Mn4FeNi3 (Pmmm, orthorhombic), +1% uniaxial strain along [010] | DFT-PBEsol | volume: 12 Å³ per atom